When orthorhombic BaAg2Al4 (Cmmm) is calculated with r²SCAN, the dip position in the reflection spectrum is 450 nm and the reflectance R(λ_dip) is 68 %. We ran r²SCAN on orthorhombic Sc6Ru5Pd (Immm) and found that its dip position in the reflection spectrum is 460 nm and its reflectance R(λ_dip) is 38 %. We ran r²SCAN on tetragonal SrNbIr (P4/nmm) and found that its dip position in the reflection spectrum is 520 nm and its reflectance R(λ_dip) is 33 %. When Sr2Zn4InGa3 (P-4m2) is calculated with r²SCAN, the dip position in the reflection spectrum is 620 nm and the reflectance R(λ_dip) is 49 %. When tetragonal Ti2RhPd (I4/mmm) is calculated with r²SCAN, the dip position in the reflection spectrum is 460 nm and the reflectance R(λ_dip) is 48 %. We ran r²SCAN on trigonal Sc2Mg3Ag4 (P-3m1) and found that its dip position in the reflection spectrum is 440 nm and its reflectance R(λ_dip) is 42 %. We ran r²SCAN on tetragonal NiAuGa4 (P4/mmm) and found that its dip position in the reflection spectrum is 520 nm and its reflectance R(λ_dip) is 51 %. When orthorhombic NiSn (Pbam) is calculated with r²SCAN, the dip position in the reflection spectrum is 390 nm and the reflectance R(λ_dip) is 40 %. When Y2MgRh2 (C2/c) is calculated with r²SCAN, the dip position in the reflection spectrum is 560 nm and the reflectance R(λ_dip) is 49 %. We ran r²SCAN on Ba2Au6Si3 (P-62m) and found that its dip position in the reflection spectrum is 420 nm and its reflectance R(λ_dip) is 35 %. We ran r²SCAN on orthorhombic La2Pd3Zn (Fmmm) and found that its dip position in the reflection spectrum is 510 nm and its reflectance R(λ_dip) is 44 %. We ran r²SCAN on Mg2PdBi2 (Ibam) and found that its dip position in the reflection spectrum is 570 nm and its reflectance R(λ_dip) is 29 %.